Task: estimate the ωB97X-D3(BJ) result for gaseous CF3OCF=CF2⁻ (doublet, anion of: perfluoro(methyl vinyl ether)).
Answer: zero point energy (ZPE) 0.958 eV

Task: estimate the ωB97X-D3(BJ) result for gaseous Bi(NH2)⁻ (doublet, anion of: amidobismuth).
Answer: zero point energy (ZPE) 0.651 eV